- LaY5Sc2 in Pbam: r2SCAN meta-GGA La 5d projected DOS at the Fermi level (states/eV per La atom) 0.95, La 4f projected DOS at the Fermi level (states/eV per La atom) 0.11, Y 4d projected DOS at the Fermi level (states/eV per Y atom) 0.88, Sc 3d projected DOS at the Fermi level (states/eV per Sc atom) 0.82
- MgZr5P6 in C2/m, No. 12: r2SCAN meta-GGA reflectivity for light of wavelength 450 nm 37 %, reflectivity for light of wavelength 550 nm 37 %, reflectivity for light of wavelength 633 nm 35 %, reflectivity for light of wavelength 650 nm 35 %
- RbKMgCl4 in I4mm, No. 107: HSE06 hybrid DFT calculated Eg (direct) 6.60 eV, calculated SOC-corrected band gap 6.36 eV
- KNaMgH4 in Cmcm: r2SCAN meta-GGA ΔE_hull 37 meV per atom, E_coh 2.16 eV/atom, density 1.54 g/cm^3
- RbBeCl3 in Cmc2_1, No. 36: r²SCAN+rVV10 Be–Cl nearest-neighbor distance 1.98 angstrom, Rb–Cl nearest-neighbor distance 3.34 angstrom
- Pt8CuGa2 in C2/m, No. 12: r2SCAN meta-GGA DOS at EF 0.74 per eV per atom
- IrTa(PO4)3 in P1, No. 1: r2SCAN meta-GGA elastic stiffness constant C11 115 GPa, elastic stiffness constant C12 27.8 GPa, elastic stiffness constant C13 51.4 GPa, elastic stiffness constant C22 110 GPa, elastic stiffness constant C23 48.2 GPa, elastic stiffness constant C33 96.6 GPa
- CaCrO3 in P-1, No. 2: r²SCAN+U effective mass mn* for electrons 5° away from [1−10] 2.7 mₑ, effective mass mn* for electrons 6° away from [110] 7.6 mₑ, electron effective mass along a direction 4° from the reciprocal axis c* 40 mₑ